Simulation summary

DFT-PBEsol run on As5B6Sb [Cm] finished: volume per atom = 14.3 Å^3/atom
optB88-vdW run on Hf2Sn3Ti3Zr [Amm2] finished: volume per atom = 20.7 Å^3/atom